| Formula | Case | Method | Remark | ⁷¹Ga quadrupole coupling constant (C_Q) [MHz] |
|---|---|---|---|---|
| a-InGaZnO4 | Ga atom (bonded to 4 O; 3.22 Å from the defect) at interstitial H (charge -1; as H on metal; nearest metals Ga at 1.7 Å, Zn at 1.7 Å, Zn at 2.8 Å, Ga at 3.1 Å and Zn at 3.2 Å) | LAK on r2SCAN geometries | such values missed their lab check; a learned potential made the glass; usually not the lowest form at this charge | 12.8 |